With r2SCAN, we obtain for CuIn2Ga8 (P4/mmm, #123) a CIELAB lightness L* of 93, a color coordinate a* of 2, a b* (CIELAB color) of -1 and a CIELAB chroma of 2. Calculations on Co3AuSi6 (R-3m, #166) with r2SCAN yield a CIELAB lightness L* of 71, a color coordinate a* of 2, a b* (CIELAB color) of 5 and a CIELAB chroma of 5. Calculations on LaMgPd5P2 (P4/mmm, #123) with r2SCAN yield a CIELAB lightness L* of 80, a color coordinate a* of 1, a b* (CIELAB color) of 5 and a CIELAB chroma of 5. With r2SCAN, we obtain for Nb14S5 (Pnma) a CIELAB lightness L* of 80, a color coordinate a* of 1, a b* (CIELAB color) of 3 and a CIELAB chroma of 3. With r2SCAN, we obtain for Zr2Pt4AlSi3 (P-4m2, #115) a CIELAB lightness L* of 76, a color coordinate a* of -2, a b* (CIELAB color) of 7 and a CIELAB chroma of 7. Calculations on RhZnGa4 (I4/mcm, #140) with r2SCAN yield a CIELAB lightness L* of 78, a color coordinate a* of 2, a b* (CIELAB color) of -1 and a CIELAB chroma of 3. With r2SCAN, we obtain for Ba2Ag2Ga3 (C2/m, #12) a CIELAB lightness L* of 79, a color coordinate a* of -2, a b* (CIELAB color) of 3 and a CIELAB chroma of 4. With r2SCAN, we obtain for V6IrAl (Amm2, #38) a CIELAB lightness L* of 81, a color coordinate a* of 4, a b* (CIELAB color) of 2 and a CIELAB chroma of 5. Calculations on Y2IrGa3 (P63/mmc) with r2SCAN yield a CIELAB lightness L* of 76, a color coordinate a* of -1, a b* (CIELAB color) of 2 and a CIELAB chroma of 2. With r2SCAN+rVV10, we obtain for PmPo (Fm-3m, #225) a CIELAB lightness L* of 48, a color coordinate a* of 19, a b* (CIELAB color) of -9 and a CIELAB chroma of 21. With r2SCAN, we obtain for Ca4In3Ge (Pmm2, #25) a CIELAB lightness L* of 77, a color coordinate a* of 0.00, a b* (CIELAB color) of 6 and a CIELAB chroma of 6. With r2SCAN, we obtain for MgGa3Sn (Pmmn, #59) a CIELAB lightness L* of 92, a color coordinate a* of -1, a b* (CIELAB color) of -1 and a CIELAB chroma of 2. With r2SCAN+rVV10, we obtain for Nb2MoSe6 (C2/m, #12) a CIELAB lightness L* of 69, a color coordinate a* of -2, a b* (CIELAB color) of 6 and a CIELAB chroma of 6. Calculations on Y2FeB6 (Pbam, #55) with r2SCAN yield a CIELAB lightness L* of 73, a color coordinate a* of 0.00, a b* (CIELAB color) of 2 and a CIELAB chroma of 2. With r2SCAN, we obtain for YNi3Cu9 (C2/m, #12) a CIELAB lightness L* of 82, a color coordinate a* of 0.00, a b* (CIELAB color) of 2 and a CIELAB chroma of 2. Calculations on CrMnNiGa (F-43m) with r2SCAN yield a CIELAB lightness L* of 73, a color coordinate a* of 0.00, a b* (CIELAB color) of 5 and a CIELAB chroma of 5.